Calculated properties

Task: estimate the DD-PBE0 on HSE06 geometries result for Mn_i in diamond cubic Si (charge state +2, total spin 5/2, approximate point group Td (-43m)).
Answer: total spin population on the Mn atoms 3.81 electrons and total spin population on the Si atoms 1.19 electrons

Q: What does B3LYP-D4/C-PCM with no outer waters give for the dication [VO(NH3)(H2O)4]²⁺ in water (oct., spin mult. 2)?
A: The bond distance d(O–H) for the H with the most positive atomic charge is 0.973 Å, the zero-point energy (ZPE) is 373.0 kJ/mol and the CN(V) is 6.

Task: estimate the RPBE//rev-vdW-DF2 result for the reaction Ru(CH2C(CH)CH2)* → Ru* + CH2C(CH)CH2* on Al-terminated RuAl(100) (remark: this method puts whole depositions too far uphill).
Answer: ΔrE for separately adsorbed species -0.03 eV

Q: What does PBE0-D3(BJ)//ωB97X-D3(BJ) give for the dissociation of an isolated ZrHCl3 molecule into ZrHCl2 and Cl⁻ upon capture of a free electron (remark: not checked against measurements)?
A: The thermochemical threshold at 0 K is 1.54 eV.

Q: What does CCSD(T) with measured sublimation enthalpies give for the MoBr4/CH3CH2OH process for Mo, MoBr4(g) + 2 CH3CH2OH(g) → Mo(s) + 2 CH3CHO(g) + 4 HBr(g)?
A: The enthalpy of reaction at 298 K is 1.31 eV.

Task: estimate the r2SCAN on r2SCAN+rVV10 geometries result for an N atom (bonded to 2 H and C, and to Mg of the surface) of intact adsorbed aniline on MgO(100) (clean surface) (surface coverage 0.71 nm⁻²).
Answer: N Bader charge (ground state) -1.31 e, q_Bader(N) with the core hole (hole charge included) -1.30 e and gain in QTAIM electron population of the adsorbate due to the core hole (exaggerates the charge transfer) 0.11

Q: What does RPBE+D4 give for Ag impurity at the coincidence-matched Cu(111)/bilayer-graphene heterointerface (0.66 nm² per solute atom, 12:13 coincidence of surface unit cells, 16.1° in-plane rotation, strain in graphene of -1.5% and -1.5%) (remark: not checked against measurements; an idealized interface, with no sites tried inside the graphene)?
A: The min E_seg vs. substitutional solute in bulk Cu (E_seg < 0: segregation favored) is -0.65 eV.

Q: What does TASK on r2SCAN+rVV10 geometries give for a shorted metal-ferroelectric-metal structure of Pca2_1 Hf0.5Zr0.5O2(001) with W(110) as top and bottom electrodes (8 cation planes thick, ordered alloy, bcc W strained to fit the film, abrupt single-domain model, polarization counted from cubic fluorite, with 1/2 O removed and 1/2 N added for each outermost cation at its top interface, polarized away from the top interface) (remark: not checked against measurements)?
A: The top-interface n-type SBH change from its stoichiometric value is 0.04 eV.